Q: What does vdW-DF-C09 give for monoclinic FeNb2S6 (iron niobium sulfide) (space group Cm) (uniaxial strain ε = -1.6% along [010]) (remark: doubtful)?
A: The m_e* is 1.01 m0.

Q: What does PBEsol give for rhombohedral Mg4Zn3O7 (magnesium zinc oxide) (space group R3m) (ε_biax = -1.5% in the (11-20) plane)?
A: The m_e* is 0.33 m0.

Q: What does PBEsol give for rhombohedral SnSi5C6 (space group R3) (uniaxial strain ε = -3% along [0001])?
A: The m_e* is 0.33 m0.

Q: What does GAM give for monoclinic C6Cl2N2S4 (space group P21/c) (P = 2 GPa)?
A: The m_e* is 1.24 m0.

Q: What does GLLB-SC give for α-CF4 (space group C2/c) (at 3 GPa)?
A: The m_e* is 0.73 m0.

Task: estimate the TASK result for triclinic C27H22N2O (space group P-1).
Answer: m_e* 3.20 m0

Task: estimate the r2SCAN result for HgZn3S3Te (space group P3m1) (remark: doubtful: the gap is so narrow that the bands may be inverted).
Answer: m_e* 0.11 m0

Q: What does PBEsol give for triclinic ZnLi2Br2I2 (space group P1) (+2% uniaxial deformation along [010], cell otherwise fixed)?
A: The m_e* is 0.37 m0.

Task: estimate the HSE06+D3 result for InSeI (space group P3m1).
Answer: m_e* 0.45 m0

Task: estimate the PBEsol result for trigonal La2Cs2TeSe3 (space group P3m1) (ε_biax = +1% in the (11-20) plane) (remark: doubtful).
Answer: m_e* 0.56 m0

Q: What does PBEsol give for triclinic Sb4Ta2O11 (space group P-1) (under biaxial strain of +3% in the (001) plane, other dimensions fixed)?
A: The m_e* is 0.85 m0.

Task: estimate the HSE06 result for Rb2GeClBr5 (space group I4mm) (+0.8% biaxial strain in the (001) plane).
Answer: m_e* 0.45 m0

Task: estimate the rev-vdW-DF2 result for CCl2F2 (space group Fdd2) (at 4 GPa).
Answer: m_e* 2.21 m0

Task: estimate the SG4 result for SnPtSe4 (space group Imma) (remark: doubtful: the gap is so narrow that the bands may be inverted).
Answer: m_e* 0.34 m0

Task: estimate the r2SCAN+rVV10 result for C10H6O6 (space group C2/c) (at 6 GPa).
Answer: m_e* 1.89 m0

Task: estimate the HLE17 result for Cd5HgS3Te3 (space group Cm) (+0.8% biaxial strain in the (001) plane).
Answer: m_e* 0.14 m0

Q: What does HSE06 give for tetragonal ordered BaSe0.8Te0.2 (space group I4/m) (remark: doubtful)?
A: The m_e* is 0.40 m0.

Q: What does optB86b-vdW give for orthorhombic zirconium trisulphide (ZrS3) (space group Cmcm) (P = 4.5 GPa) (remark: doubtful: the k-points may have missed a band edge, or a crossing of bands)?
A: The m_e* is 0.75 m0.

Q: What does HSE06+D3(BJ) give for monoclinic C10H24P2O4 (space group C2/m) (uniaxial strain ε = -2% along [001])?
A: The m_e* is 2.16 m0.

Task: estimate the r2SCAN+D3(BJ) result for C26H26S2 (space group P-1) (at 1 GPa) (remark: doubtful: two programs disagree under rVV10).
Answer: m_e* 2.97 m0

Task: estimate the LDA result for monoclinic C2H4N2Se2 (space group P21/c).
Answer: m_e* 1.04 m0

Task: estimate the PBEsol result for monoclinic tin niobate (SnNb2O6) (space group C2/c) (remark: doubtful).
Answer: m_e* 1.47 m0

Task: estimate the LDA result for Ba3CaSe4 (space group P4/mmm) (remark: doubtful).
Answer: m_e* 0.36 m0

Task: estimate the HSE06 result for C8H24N6NiO4 (space group P-1) (remark: doubtful).
Answer: m_e* 5.56 m0